Calculations on AgZn3InS5 (P1) with derived from AMSET without the carriers' screening of phonons (r2SCAN's bands fitted to HSE06's, with spin-orbit coupling), and from the phonons' Boltzmann equation (r2SCAN) yield a maximum p-type thermoelectric figure of merit at 900 K (κ$_L$ scaled from 300 K) of 0.385.

Calculations on alpha-CdP$_2$ with r2SCAN meta-GGA yield a shear elastic modulus of 30 GPa and an elastic modulus of 78 GPa.

With HSE06 hybrid DFT, we obtain for Li$_3$LuO$_3$ (R-3) a κ$_{ph}$ at 300 K along the most thermally conductive direction, from the BTE at the HSE06 level of 4.21 W m-1 K-1.

Calculations on Ti$_3$Sn$_7$O$_{20}$ (Cmmm) with r2SCAN meta-GGA yield a low-frequency dielectric constant of 21.8.